DFT results

According to HSE06 hybrid DFT, CdHgSSe (P3m1) (-0.8% uniaxial strain along [0001]) has a computed E$_g$ of 0.5 eV.